First-principles data

RbNa$_{2}$Np$_{2}$O$_{7}$ in No. 2
functional: r²SCAN+U
shortest Np–O distance: 1.93 angstrom
shortest Na–O distance: 2.26 angstrom
shortest Rb–O distance: 3.04 angstrom

MgMnGa$_{4}$Se$_{8}$ in No. 5
functional: r²SCAN+rVV10
modulus of rigidity (G): 21.8 GPa
elastic modulus: 55.6 GPa
ν: 0.27
ρ$_{calc}$: 4.72 g/cm³
bulk modulus (K): 40.9 GPa
elastic anisotropy index Aᵁ: 1.2